DFT results

SbI₃Cl₈ in P1̄, Se_I center (next to 2 I), doped with 8.33% selenium | HSE06@PBE (remark: doubtful) | calculated widest DOS gap near the Fermi level EF: 0.780 eV